DFT results

crystal	space group	system	method	result
Cs3HSe2O8	C2/m	-	DFT-HSE06	computed least direct gap 6.09 eV
C2 Hf8 N3	C2/m	-	DFT-r2SCAN	bulk modulus 201 GPa
Ta2VC2	R-3m	-	r2SCAN+DMFT at 600 K with a fixed double counting, paramagnetic	paramagnet's gap by DMFT 0.0 eV; mass enhancement by DMFT 1.10; electronic heat capacity coefficient γ by DMFT, per formula unit 4.0 mJ/(mol K²); largest instantaneous local moment along one axis by DMFT 1.73 μB; paramagnet's largest lasting local moment along one axis by DMFT 0.06 μB
Ca2 Mg1 O3	Immm	-	DFT-r2SCAN	volume 12.9 Å³ per atom
N2 Se1 Th2	P-3m1	(01-11)-oriented surface	DFT-r2SCAN	surface energy 0.82 J/m²
Ag3 Hf1 In1 O5	P2/c	-	DFT-r2SCAN	computed least direct gap 1.20 eV
As5 Ru1 Si2 Sn1	Cmce	-	r2SCAN+rVV10	density 5.88 g/cm³; energy above competing phases 83 meV/atom; cohesive energy 4.05 eV/atom; states at Fermi level 0.22 per eV per atom
Au1 Ga1 S4 Ti1	P2_1/c	-	r2SCAN+rVV10	volume 21.8 Å³ per atom